Calculated properties

Task: estimate the harmonic transition-state theory on rev-vdW-DF2 result for the reaction Rh(CH2CHCHCH2)(Cp)* → Rh(cyclo[CCHCHCHCH])(CH2CHCHCH2)* + H* on Rh(211) precovered with 7.3 CO per nm² (1.78 nm² cell) (remark: this method missed its lab check on clean surfaces' barriers; may be too fast, as any rise to the separated fragments isn't counted).
Answer: log10 of the forward rate constant in s⁻¹ at 200 °C 1.5, log10 of the forward rate constant in s⁻¹ at 300 °C 3.5, log10 of the forward rate constant in s⁻¹ at 400 °C 4.9 and log10 of the reactive sticking probability at 300 °C, assuming no blocking by the layer 0.0

Q: What does detailed balance with unit sticking on rev-vdW-DF2 give for the SiH<sub>4</sub>/HfSi(210) adsorption system (Si-terminated surface, crystal axes chosen so that b < c < a) (remark: this method missed its lab check on binding energies)?
A: The log₁₀ of the desorption rate coefficient in s⁻¹ at 200 °C is 3.8, the log₁₀ of the desorption rate coefficient in s⁻¹ at 300 °C is 5.9 and the log₁₀ of the desorption rate coefficient in s⁻¹ at 400 °C is 7.4.

Q: What does PBEsol on HSE06 geometries give for a pair made of chlorine substituting for oxygen and carbon substituting for aluminum (ClO–CAl) in alpha-alumina [R-3c, No. 167] (charge +1, spin 1/2, about C1 symmetry, nucleus: Al with 6 O at 1.81 to 2.04 Å, 3.03 Å from the atom with the most spin) (remark: the isotropic part lacks core polarization)?
A: The a<sub>iso</sub>(²⁷Al) is 24.5 MHz and the ²⁷Al anisotropic hyperfine constant b (A∥ = a + 2b) is 1.89 MHz.

Task: estimate the r²SCAN+rVV10 result for the reaction Si-O + HCl → Si-Cl + H-O of one molecule with one Si-O bond in amorphous Al<sub>2</sub>SiO<sub>5</sub> network (at one 1.63 Å bond picked as typical, with the attacked Si bonded to 4 O, and the leaving O to 2 Si at an angle of 137° to the bond, with the molecule beside it, before it reacts) (remark: a learned potential made the glass; other bonds change too).
Answer: Bader charge on Si at the site of attack 3.27 e, leaving O Bader charge -1.65 e, q<sub>Bader</sub>(Cl of the molecule) -0.35 e and Bader charge on the transferred H atom 0.34 e

Task: estimate the RPBE ΔSCF on r²SCAN+rVV10 geometries result for a surface Pt atom (bonded to H and 9 Pt; 0.1 Å above the adsorbate-free surface's top heavy atom) beside the adsorbed product of the step NH2* → NH* + H* (earlier: NH2 is adsorbed alone) on bare Pt(111) surface (coverage 0.94 per nm²) (remark: the program warned about the relaxation's electronic state; the product may have lower forms).
Answer: BE(Pt 4f7/2) relative to the Fermi edge with single-line experimental calibration 71.53 eV and binding energy offset of the platinum 4f7/2 photoemission peak from the substrate's own peak 0.47 eV

Task: estimate the r2SCAN result for C on Si's site next to Mg on Si's site in 4H-SiC [P63mc] (4H polytype, charge -2, on the Si site with 4 C at 1.88 to 1.89 Å) (remark: such values missed their lab check).
Answer: initial-state Si 2p BE shift vs. pristine bulk (one atom, 4.5 Å from defect center) -0.73 eV

Task: estimate the r²SCAN ΔSCF on HSE06 geometries result for a Si atom (bonded to 1 O at 1.64 Å and 3 Si at 2.35 to 2.38 Å; bonded to the added O; 1.1 Å into the Si from the interface) at an N dangling bond (backed by two Si) with O in place of the N (charge 0; 0.1 Å into the amorphous SiO2 from the interface) in a stack of nitrided SiO2 on Si(110) (remark: atoms' shifts narrowly missed their lab check; one small model of the interface; the frozen core made Si's shifts 12% too large in test molecules).
Answer: ΔE<sub>B</sub>(Si 2p) relative to the same atom in the defect-free system 0.45 eV

Q: What does r²SCAN ΔSCF on r²SCAN+rVV10 geometries give for a surface Ga atom (bonded to 3 N, and to N of the adsorbate; 0.1 Å below the adsorbate-free surface's top heavy atom) beside intact adsorbed HNMe2 on clean (10-10)-oriented GaN surface (coverage 1.01 per nm²) (remark: its lab check passed, but had no case like this)?
A: The binding energy offset of the gallium 2p3/2 photoemission peak from the substrate's own peak is 0.23 eV, the Ga 2p3/2 XPS shift due to initial-state effects, measured from the substrate's own peak is 0.08 eV and the relaxation contribution to the Ga 2p3/2 chemical shift with respect to the substrate peak is 0.15 eV.

Task: estimate the r2SCAN result for an In atom (bonded to 4 O; 3.63 Å from the defect) at an O vacancy (charge +2; the missing O was bonded to 1 In, 1 Ga and 2 Zn; nearest metals Zn at 2.6 Å, In at 2.6 Å, Ga at 2.7 Å, Zn at 2.8 Å and Ga at 3.2 Å) in amorphous In-Ga-Zn-O (In:Ga:Zn = 1:1:4) (remark: not checked against measurements; a learned potential made the glass; without the cell's charged background, about 0.2 eV higher per unit of positive charge; with the core hole its sign may differ).
Answer: In 1s BE shift (initial state only) vs. mean In BE of the defect-free film 0.52 eV and change in the atom's initial-state In 1s binding energy on introducing the defect -0.01 eV

Q: What does r2SCAN give for a vacant O site near the interface between SiO<sub>2</sub> and relaxed Si<sub>0.25</sub>Ge<sub>0.75</sub>(001) (4.0 Å into the amorphous SiO2 from interface 1, at a site bonded to 2 Si, Fermi level at the VBM of Si0.25Ge0.75, against O2 molecules) (remark: one site in one model; not checked against measurements)?
A: The E^f (q = +1) is 8.52 eV and the E^f (q = 0) is 5.60 eV.

Q: What does HSE06 on r²SCAN geometries give for an O atom (bonded to 2 In and 2 Zn; 3.05 Å from the defect) at interstitial H (charge -1; as H on metal; nearest metals In at 1.9 Å, In at 1.9 Å, In at 2.5 Å, In at 3.1 Å and In at 3.4 Å) in amorphous In-Zn mixed oxide with a molar In-to-Zn ratio of 2:1 (remark: such values missed their lab check; a learned potential made the glass; the structure isn't a minimum in HSE06; usually not the lowest form at this charge; includes a lasting rearrangement of the glass; the sign means little, as η is near 1)?
A: The nuclear quadrupole coupling constant C_Q of ¹⁷O is -1.48 MHz.

Task: estimate the DD-PBE0 on HSE06 geometries result for a pair made of a nitrogen-on-oxygen antisite defect and boron substituting for silicon (NO–BSi) in disilicon dinitride oxide [Cmc2<sub>1</sub>, No. 36] (charge 0, spin 1, about C1 symmetry, nucleus: O with 2 Si at 1.62 to 1.63 Å, 4.86 Å from the atom with the most spin).
Answer: ¹⁷O hyperfine coupling (A<sub>xx</sub> + A<sub>yy</sub> + A<sub>zz</sub>)/3 -1.65 MHz, axial component of the ¹⁷O hyperfine tensor, (A∥ − A<sub>iso</sub>)/2 -0.33 MHz, electric quadrupole interaction constant eQV_zz/h of O-17 -5.44 MHz and N↑ − N↓ in the atom's Voronoi cell 0.003 electrons

Task: estimate the r2SCAN result for an In atom (bonded to 6 O; 3.50 Å from the defect) at an O vacancy (charge 0; the missing O was bonded to 4 In; nearest metals In at 1.8 Å, In at 2.1 Å, In at 2.2 Å, In at 2.8 Å and In at 3.5 Å) in amorphous In-Ga-Zn-O (In:Ga:Zn = 4:1:1) (remark: not checked against measurements; a learned potential made the glass; includes a lasting rearrangement of the glass; with the core hole its sign may differ).
Answer: In 1s BE shift (initial state only) vs. mean In BE of the defect-free film 0.33 eV and change in the atom's initial-state In 1s binding energy on introducing the defect -0.02 eV

Task: estimate the r2SCAN result for TiSi2 [Cmcm] (C49 structure, axes a < c < b, in tension along [100], other stresses relaxed).
Answer: spacing of the Si-Si neighbours stretched most by the load at 12.5% strain in tension 2.628 angstrom

Task: estimate the r²SCAN+rVV10 on rev-vdW-DF2 geometries result for an ordered monolayer of the silanetriol C11H24O3Si (O-H* + R-Si(OH)3 → O-Si(OH)2R* + H2O, R = undec-10-enyl) on β-Si<sub>3</sub>N<sub>4</sub>(0001) surface with 6.0 OH/nm² and 6.0 NH/nm² (2 molecules per nm², 1 per cell) (remark: not checked against measurements; the silanes aren't cross-linked; the uncoated surface has a lower, rebuilt form).
Answer: per-molecule reaction energy ΔE<sub>r</sub> (from the uncoated surface and gaseous reactant, ΔE<sub>r</sub> < 0 favorable) -1.45 eV

Q: What does r²SCAN+rVV10//rev-vdW-DF2 give for the surface reaction CH<sub>3</sub>C(CH<sub>2</sub>)N_ads → CH<sub>3</sub>C(CH)N_ads + H_ads on NiSi(010) terminated by both Ni and Si atoms (axis convention b < a < c) (remark: the same calculation in rev-vdW-DF2 missed its lab check)?
A: The activation barrier relative to the adsorbed reactant is 1.27 eV.